Simulation summary

BLYP gives monoclinic ordered NbW0.5Mo0.5C2 (Cm) a DOS near EF (about ±0.2 eV) of 0.576 states/eV per atom. WC predicts that tetragonal BaInAu2Zn (I-4m2) has a DOS near EF (about ±0.2 eV) of 0.542 states/eV per atom. r2SCAN+rVV10 gives tetragonal NiZnTe (P4/nmm) a DOS near EF (about ±0.2 eV) of 0.193 states/eV per atom. LDA gives trigonal TaNbInC (P-3m1) a DOS near EF (about ±0.2 eV) of 0.418 states/eV per atom.